DFT results

orthorhombic Ti₈IrPt₇Ge₈ (No. 44) by DFT-r2SCAN -> incompressibility 164 GPa
Rb2Hf6Ti9C12O6 (P-31m) by DFT-r2SCAN -> incompressibility 162 GPa